Calculated properties

reaction Mo(CH2CHCH2)Cp(CO)2* → Mo(cyclo[CCHCHCHCH])(CH2CHCH2)(CO)2* + H* on Mo(110) precovered with 4.6 NH per nm², 1.75 nm² cell | harmonic transition-state theory on optB88-vdW//rev-vdW-DF2 (remark: the same calculation in rev-vdW-DF2 missed its lab check on clean surfaces' barriers; the barrier may be too high, as the path starts above the reactants' lowest state; may be too fast, as any rise to the separated fragments isn't counted) | log10(k1/s⁻¹), forward step, T = 200 °C: -2.8 | log10(k1/s⁻¹), forward step, T = 300 °C: -0.1 | log10(k1/s⁻¹), forward step, T = 400 °C: 1.9 | log10(reaction probability per collision from the gas) at 300 °C, site blocking by the layer ignored: 0.0
a-SiO₂ surface at a coverage of 4.1 OH/nm², band of the Si-O stretch of O bonded to Hf and Si (mixed with the Hf-O stretch of O bonded to Hf and Si; motion of the slab's own bonds; one mode per cell) at the reacting site before the step O-H* + O-HfBr3* → (O)2HfBr2* + HBr (earlier: HfBr4 binds at O-H and loses Br as HBr), 1.5 nm² cell | rev-vdW-DF2 (remark: such values missed their lab check in r2SCAN+rVV10; one small patch, and a learned potential made the glass) | harm. freq.: 1044 cm-1
amorphous Ga-Zn oxide (Ga:Zn = 5:1), O atom (bonded to 2 Ga and 1 Zn at 1.82 to 2.07 Å), defect-free, quenched sample 6 | LAK on r2SCAN geometries (remark: such values missed their lab check; a learned potential made the glass) | ¹⁷O QCC (C_Q): -6.75 MHz
interstitial B at the coincidence interface of B20 CoSi(001) with O-terminated α-quartz SiO2(0001), one solute atom per 1.54 nm², matched at 8:7 surface cells, rotated by 0°, SiO2 strained by 2.9% and 1.8% | r2SCAN meta-GGA (remark: this method missed its lab check; an idealized interface, with no sites tried inside the SiO2; the partner has distorted; r2SCAN probably overstates its magnetism; the host has moments that may be an artifact; the interface was relaxed in a higher electronic state; the conductor would break within itself first; the fracture surfaces are metastable; the bare oxygen-rich face may have a lower form) | Rice-Wang embrittlement energy per solute atom, signed negative for embrittlers and positive for cohesion enhancers, solute ending up on the CoSi fracture surface: -0.12 eV | change in Griffith work of interfacial separation due to the solute, per unit area, solute on the CoSi free surface after cleavage: -0.01 J m⁻²